Simulation summary

1. Ru(CH3C(O)CHC(CH2)O)(acac)(CO)2 adsorbed on Ru(0001) precovered with 15.7 Si per nm², 1.59 nm² cell, acac: acetylacetonate: optB88-vdW//rev-vdW-DF2 (remark: the same calculation in rev-vdW-DF2 missed its lab check on clean surfaces; an adsorbed state may be short-lived; the search may have missed a lower arrangement of the layer) formation energy relative to Ru(s), CH₄(g), H₂O(g) and H₂(g) 10.93 eV, shift in adsorption energy vs. the clean surface (positive if weaker) 0.88 eV